- GdSc3(BO3)4 (#2): HSE06 calculated band gap 6.14 eV
- FrLi5(BO3)2 (#15): HSE06 calculated band gap 4.85 eV
- Ag4Br5F2 (#12): HSE06 calculated band gap 0.00 eV
- MgSn2Sb2 (#36): r2SCAN+rVV10 calculated band gap 0.00 eV
- Sc3Al5O12 (#230): HSE06 calculated band gap 5.84 eV
- FrPbCl3 (#127): HSE06 calculated band gap 2.86 eV
- NiAl2 (I4/mmm): r²SCAN calculated band gap 0.00 eV
- LiTbTe2 (#164): HSE06 (remark: 4f levels left out) calculated band gap 1.46 eV
- BeAl2B28 (P1): HSE06 calculated band gap 1.31 eV
- MgPd2F8 (#12): r²SCAN calculated band gap 1.27 eV
- hydrogen azide (N3H) (#9): r2SCAN+rVV10 calculated band gap 4.36 eV
- C6H5O3N (#11): r2SCAN+rVV10 calculated band gap 2.83 eV
- Na2Li2NpO4 (#12): r²SCAN calculated band gap 1.43 eV
- Nb9MoO25 (#5): HSE06 calculated band gap 0.10 eV
- Y2Ni2Rh5Zn (#127): r²SCAN calculated band gap 0.00 eV
- RbMnRuAs2 (I-4m2): HSE06 calculated band gap 0.00 eV
- BaCaAs2 (P-6m2): HSE06 calculated band gap 0.53 eV
- Na3Ho2ErS6 (#12): HSE06 (remark: 4f levels left out) calculated band gap 3.23 eV
- RbH3 (#160): HSE06 calculated band gap 4.38 eV
- PuWN3 (#161): HSE06 calculated band gap 0.92 eV
- CsGdS2 (R-3m): HSE06 calculated band gap 3.04 eV
- SrMnCoAs2 (#119): HSE06 calculated band gap 0.18 eV
- BeGaF5 (#15): HSE06 calculated band gap 8.93 eV
- K2SmTmTe4 (P2/m): HSE06 (remark: 4f levels left out) calculated band gap 1.87 eV